Computed values

According to LAK on r²SCAN geometries, a Zn atom (bonded to 4 O; 3.51 Å from the defect) at interstitial H (charge +1; as a hydroxyl; nearest metals Zn at 2.4 Å, Zn at 2.5 Å, In at 2.6 Å, In at 2.8 Å and Ga at 3.3 Å) in a-InGaZnO4 (cooling rate 3 K/ps) (remark: such values missed their lab check; a learned potential made the glass) has a C_Q(⁶⁷Zn) of -18.3 MHz.